We ran r2SCAN on monoclinic ErHO5S (#14) and found that its formation enthalpy is -2.31 eV atom⁻¹.

When orthorhombic FrI3Zn (#36) is calculated with r2SCAN+rVV10, the formation enthalpy is -1.14 eV atom⁻¹.

When monoclinic K3Na2O6Re (#12) is calculated with r2SCAN, the formation enthalpy is -1.86 eV atom⁻¹.

When monoclinic Au6PdTi (#12) is calculated with r2SCAN, the formation enthalpy is -0.21 eV atom⁻¹.